Computed values

monoclinic FeNbScSi2 (No. 12) | LDA | theoretical band gap: 0.00 eV
Mo3VS6Se2 (Cm), neutral V-on-Mo antisite (next to 6 S), 24-atom cell | r2SCAN+D3(BJ) | mean outward shift of the defect site's first shell of neighbours: -0.036 Å | largest shift of a host atom: 0.052 Å
Ca2Pd5PtAl4 (Cmmm) | r2SCAN | shear modulus (Hill average): 60.08 GPa | Young's modulus (Hill average): 154.5 GPa | Poisson's ratio (Hill average): 0.286 | longitudinal speed of sound in a polycrystal: 5.293 km/s | transverse speed of sound in a polycrystal: 2.898 km/s | elastic Debye temperature: 369.1 K
rhombohedral AlPtW3Nb3 (No. 146) | r2SCAN+rVV10 (remark: doubtful: it includes the strain energy of another functional's geometry) | energy of mixing from W6PtAl and Nb6PtAl in the Pm-3 structure: 55.69 meV/atom
Ta8Zn (I4/mmm), neutral Ta vacancy (next to 12 Ta and 2 Zn), 27-atom cell | r2SCAN | density of states within about 0.4 eV of the Fermi level: 0.990 states/eV per atom
rhombohedral NiRhBa2 (No. 160) | PBEsol | density of states within about 0.2 eV of the Fermi level: 0.610 states/eV per atom | mean Fermi velocity: 2.591 10⁵ m/s | spin polarisation near the Fermi level: 7.40 % | largest spin moment on one atom: 0.052 μB
(001) monoclinic NbBa2Li3N4 surface (No. 15), 4.8 Å thick layer | HSE06 | theoretical smallest direct gap: 2.011 eV
(110) cubic FeSi2 surface (No. 225), 7.6 Å thick layer | LDA | density of states within about 0.2 eV of the Fermi level: 0.699 states/eV per atom
Ba2RuAlO6 (R-3m), neutral Ba vacancy (site 1 of 2), 40-atom cell | SOGGA (remark: not the ground state; doubtful: the moment doesn't fit the electron count, so bands are partly filled on this k-mesh) | net spin moment of the cell: 0.725 μB | largest spin moment on one atom: 1.541 μB
ZrMoO4 (I41/amd), (110) surface, 5.3 Å film | TM | largest spin moment on one atom: 1.712 μB
rhombohedral SnPb2Mg2S5 (No. 160), neutral vacancy on the sulfur sublattice (site 5 of 5), 30-atom cell, chemical potentials of the pure elements | PBEsol | defect formation energy: 2.61 eV
InGaZnO4 (R3m), Mn substituting for Ga, 1 in 4 | HSE06 | lattice constant a: 3.324 Å | lattice constant c: 25.63 Å | mean distance from the doped site to its 5 nearest neighbours: 1.942 Å | change in volume per atom: 0.224 %